We ran HSE06 (partly with r2SCAN force constants) + T-matrix and Boltzmann transport on S_C in cubic diamond (carbon) (neutral, 1e20 defects/cm³) (remark: the same calculation in r2SCAN missed its lab check; from a small supercell, whose images affect the defect strongly; the force constants are rough) and found that its lattice thermal conductivity κ_L at 300 K for a boundary mean free path of 20 nm is 58.1 W m⁻¹ K⁻¹, its lattice thermal conductivity κ_L at 300 K for a boundary mean free path of 100 nm is 138 W m⁻¹ K⁻¹ and its lattice thermal conductivity κ_L at 300 K for a boundary mean free path of 1000 nm is 243 W m⁻¹ K⁻¹.
When Pt(PF3)4 adsorbate on the clean (111) surface of copper (coverage 1.14 per nm², intact) is calculated with r2SCAN+rVV10 (remark: at best metastable, as a reacted form is lower in r2SCAN+rVV10), the shortest Pt(adsorbate)-Cu(surface) bond length is 2.73 Å, the shortest P(adsorbate)-Cu(surface) bond length is 2.27 Å, the shortest F(adsorbate)-Cu(surface) bond length is 2.14 Å, the largest change in P-F bond length on adsorption is 0.253 Å and the largest change in P-Pt bond length on adsorption is 0.247 Å.
We ran harmonic transition-state theory on r2SCAN+rVV10//rev-vdW-DF2 on Ti(N(CH3)2)2Cl2 + AlI2 → Ti(N(CH3)2)2Cl + AlClI2 (all species adsorbed on γ-TiAl(110), Al termination) (remark: the same calculation in rev-vdW-DF2 missed its lab check on barriers; the slab's lower magnetic state isn't used) and found that its log10 k_b (s⁻¹ per site, unit coverages) at 300 °C is 8.7.
When a C atom (bonded to 3 H, and to Si of the surface) of intact adsorbed CH3 on (111)-oriented CoSi2 with a bare surface ending in the atomic planes Si, Co, Si (coverage 0.91 per nm²) is calculated with r2SCAN on r2SCAN+rVV10 geometries, the C Bader charge (ground state) is -0.72 e, the QTAIM charge of C in the presence of the core hole, including the hole's charge is -1.40 e and the gain in QTAIM electron population of the adsorbate due to the core hole (exaggerates the charge transfer) is 0.38.
We ran LAK on r2SCAN geometries on an In atom (bonded to 5 O at 2.08 to 2.23 Å) (the higher in coupling of 2 such) in amorphous In-Ga-Zn oxide (In:Ga:Zn = 3:1:2) (defect-free, quenched sample 1) (remark: such values missed their lab check, which had only other elements; a learned potential made the glass) and found that its ¹¹⁵In quadrupolar coupling constant C_Q is 251 MHz.
When C_O in hafnium(IV) oxide in Pca2_1, no. 29 (in its lowest form at each charge) is calculated with DD-r2SCAN (remark: not checked against measurements), the (-/2-) double acceptor level above the valence band is 3.63 eV, the pressure coefficient of ε(-1/-2) − E_V is 20 meV/GPa and the pressure coefficient of E_C − ε(-1/-2) is -9 meV/GPa.
We ran B2GP-PLYP-D3(BJ)//ωB97X-D3(BJ) on the gas-phase dissociative ionization e⁻ + C3F8 → n-C3F7 + F⁺ + 2 e⁻ (parent molecule: octafluoropropane) (remark: this method's mean absolute error is over its lab check's limit) and found that its 0 K thermochemical threshold energy is 22.55 eV.
When gaseous InMe3(OMe2) (name: (dimethyl ether)trimethylindium) is calculated with ωB97M-V//ωB97X-D3(BJ) (remark: not checked against measurements; the ion is at best metastable; a dipole-bound anion wouldn't show in this basis), the AEA (anion consists of loosely bound fragments) is -0.13 eV.
We ran RPBE//r2SCAN+rVV10 on the reaction C4H7O* + H2O → butanal + OH* at a full inhibitor layer of butanal (bound by butanal → C4H7O* + ½ H2; 4.0 per nm²) on bare W(110) (1.48 nm² cell) (remark: r2SCAN+rVV10 missed its lab check on layers' densities and losses; a higher saddle may lie on the way) and found that its energy barrier with respect to the adsorbed state is 1.45 eV and its energy of the transition state with respect to the separated reactants is 1.60 eV.
We ran DFT-r2SCAN on polar orthorhombic (Pca21) ZrO2 with Sb on 12.5% of the cation sites and compensating vacancies on 3.12% of the O sites (stress-free, one quasi-random Zr28Sb4O62 cell, single domain, axis 1 the long one and 3 along the polarization as counted from fluorite) (remark: not checked against measurements; uncertain, as one strain is very soft; functionals disagree widely) and found that its piezoelectric charge coefficient (d33) is -240.9 pm/V.
We ran CCSD(T)//ωB97X-D3(BJ) on electron ionization of gaseous FeS with loss of a neutral sulfur atom to leave Fe⁺ + 2e⁻ (remark: not checked against measurements; a large triples correction; a ground state's spin is unsure) and found that its 0 K thermochemical threshold energy is 10.93 eV.
We ran rev-vdW-DF2 on the reaction RuO(tmm)* → Ru(tmm)* + O* on Ru(0001) (tmm: trimethylenemethane) (remark: this method missed its lab check; the saddle has no imaginary mode on a rigid slab) and found that its intrinsic activation energy of the surface step, from the adsorbed reactant is 0.50 eV.